First-principles data

| Crystal | Symmetry | Case | Theory | Result |
|---|---|---|---|---|
| In₃ScO₆ | R3̄ | +5.4% [112̄0]/[0001] shear strain | TPSS | effective mass of electrons 0.25 mₑ |
| In5AlGa2PAs7 | Pm | -3% biaxial strain in the (100) plane | DFT-r2SCAN | ΔE vs. the undeformed cell 19.71 meV per atom; avg. in-plane stress (+ = tension) -4.090 GPa |